First-principles data

- a 2-atom Ir cluster on bare TiN(111), ending in Ti, lowest form found, unreacted with the surface: r2SCAN+rVV10 (remark: this method missed its lab check; the slab's magnetism may be an artefact) energy per metal atom referenced to the bulk phase of the metal -0.32 eV, average binding energy per atom of the supported cluster, free-atom reference (positive = bound) 7.89 eV
- 6-atom cobalt nucleus on the clean RuO₂(110) surface, lowest total energy among the structures sampled, no cluster-surface reaction: r2SCAN+rVV10 (remark: this method missed its lab check; the slab's magnetism may be an artefact; the reference is hcp Co, though this method puts fcc lower) energy per metal atom referenced to the bulk phase of the metal 0.75 eV
- 2-atom W nucleus on a substrate-free MoS₂ monolayer with one S vacancy for every 16 top S sites, lowest total energy among the structures sampled, no cluster-surface reaction: r2SCAN+rVV10 (remark: this method missed its lab check; rests on an intact structure that is metastable against reacting with the surface; the flat form isn't level) energy per metal atom referenced to the bulk phase of the metal 3.46 eV, average binding energy per atom of the supported cluster, free-atom reference (positive = bound) 4.89 eV
- Al_2 on clean monoclinic HfO₂(1̄11), lowest total energy among the structures sampled, no cluster-surface reaction: r2SCAN+rVV10 (remark: this method missed its lab check) energy per metal atom referenced to the bulk phase of the metal 1.21 eV, average binding energy per atom of the supported cluster, free-atom reference (positive = bound) 2.53 eV
- supported W_3 cluster on a single layer of WSe₂, lowest total energy among the structures sampled, no cluster-surface reaction: rev-vdW-DF2 (remark: the same calculation in r2SCAN+rVV10 missed its lab check) energy per metal atom referenced to the bulk phase of the metal 4.44 eV, average binding energy per atom of the supported cluster, free-atom reference (positive = bound) 4.29 eV
- Mo_2/α-cristobalite SiO₂(101), F coverage 4.9 per nm², lowest total energy among the structures sampled, no cluster-surface reaction: DFT (PBEsol) (remark: the same calculation in r2SCAN+rVV10 missed its lab check) energy per metal atom referenced to the bulk phase of the metal 4.74 eV, average binding energy per atom of the supported cluster, free-atom reference (positive = bound) 2.38 eV
- W_2 on Si(100)-(2×1) fully terminated by H at one H per dimer atom, putative ground state, reactive adsorption included: rev-vdW-DF2 (remark: the same calculation in r2SCAN+rVV10 missed its lab check; it reacts with the surface, and a lower structure may well be missing) energy per metal atom referenced to the bulk phase of the metal 2.86 eV, average binding energy per atom of the supported cluster, free-atom reference (positive = bound) 5.87 eV
- a 2-atom W cluster on β-Si3N4(10-10) with 4.5 NH2 and 4.5 NH per nm², lowest form found, unreacted with the surface: rev-vdW-DF2 (remark: the same calculation in r2SCAN+rVV10 missed its lab check; may include a change of the surface itself) energy per metal atom referenced to the bulk phase of the metal 4.98 eV, average binding energy per atom of the supported cluster, free-atom reference (positive = bound) 3.76 eV
- a 2-atom Cu cluster on Ge(100)-(2×1), with one H on each dimer atom, lowest form found, unreacted with the surface: DFT (PBEsol) (remark: the same calculation in r2SCAN+rVV10 missed its lab check; rests on an intact structure that is metastable against reacting with the surface) energy per metal atom referenced to the bulk phase of the metal 1.55 eV, average binding energy per atom of the supported cluster, free-atom reference (positive = bound) 2.53 eV
- supported Ir_5 cluster on a single layer of MoSe₂, lowest total energy among the structures sampled, no cluster-surface reaction: DFT (PBEsol) (remark: the same calculation in r2SCAN+rVV10 missed its lab check) energy per metal atom referenced to the bulk phase of the metal 3.08 eV, average binding energy per atom of the supported cluster, free-atom reference (positive = bound) 5.30 eV
- Cu6/Si₀.₅Ge₀.₅(100)-(2×1):H (one H per surface dimer atom), lowest total energy among the structures sampled, no cluster-surface reaction: r2SCAN+rVV10 (remark: this method missed its lab check; a larger cell may hold a lower, longer shape; rests on an intact structure that is metastable against reacting with the surface) energy per metal atom referenced to the bulk phase of the metal 1.29 eV, average binding energy per atom of the supported cluster, free-atom reference (positive = bound) 2.85 eV, dissociation energy into adsorbed 4-atom and 2-atom clusters 1.07 eV, dissociation energy into adsorbed 3-atom and 3-atom clusters 1.26 eV
- Co_2 on clean Ta-terminated θ-TaN(0001), lowest total energy among the structures sampled, no cluster-surface reaction: r2SCAN+rVV10 (remark: this method missed its lab check; the program warned about an electronic state; the slab's magnetism may be an artefact; its magnetic state differs between methods; the reference is hcp Co, though this method puts fcc lower) energy per metal atom referenced to the bulk phase of the metal 0.16 eV
- Pd_3 cluster on the clean W-terminated WC(0001) surface, lowest total energy among the structures sampled, no cluster-surface reaction: r2SCAN+rVV10 (remark: this method missed its lab check; this method wrongly makes the bulk metal magnetic) energy per metal atom referenced to the bulk phase of the metal -0.52 eV
- supported W_2 cluster on bare α-MoO₃(010), lowest total energy among the structures sampled, no cluster-surface reaction: rev-vdW-DF2 (remark: the same calculation in r2SCAN+rVV10 missed its lab check; a much lower form may have been missed) energy per metal atom referenced to the bulk phase of the metal 1.29 eV, average binding energy per atom of the supported cluster, free-atom reference (positive = bound) 7.44 eV
- 3-atom cobalt cluster on the (111) surface of rhodium, lowest total energy among the structures sampled, no cluster-surface reaction: r2SCAN+rVV10 (remark: this method missed its lab check; the slab's magnetism may be an artefact; the reference is hcp Co, though this method puts fcc lower) energy per metal atom referenced to the bulk phase of the metal 0.74 eV